With r2SCAN+rVV10, we obtain for the etch step (*O)2SiF2 + HF(g) + H2O(g) → (*O)SiF3 + *OH + H2O(g) (HF breaking the Si-O back bond, with H2O as the proton's relay; once the site has reacted with 1 HF) on α-cristobalite SiO2(101) with 4.9 F per nm² (1.63 nm² cell) (remark: not checked against measurements) a total co-adsorption energy of the two molecules in the initial state, negative for binding of -0.93 eV, an overall reaction energy, separated reactants to separated products of -0.29 eV, an E_rxn at the best site found, isolated reactants to isolated products of -0.53 eV and a ΔE from separated reactants to adsorbed products, prior to desorption of -0.79 eV.